* orthorhombic Th3Au in No. 63: r²SCAN+rVV10 bulk modulus K 74 GPa
* TlNbO4 in P2/c: r2SCAN meta-GGA bulk modulus K 150 GPa
* Ba2Ag2Se3 in C2/m: r²SCAN+rVV10 bulk modulus K 47 GPa
* trigonal Mg3Ta6O11 in No. 164: r²SCAN+rVV10 bulk modulus K 209 GPa
* tetragonal Cu2InGaTe4 in No. 82: r²SCAN+rVV10 bulk modulus K 55 GPa
* ilmenite-type zinc metastannate: r²SCAN+U bulk modulus K 170 GPa
* orthorhombic Lu3Ru2Ge3 in No. 63: r2SCAN meta-GGA bulk modulus K 120 GPa
* hexagonal AgCd3 in No. 187: r2SCAN meta-GGA bulk modulus K 68 GPa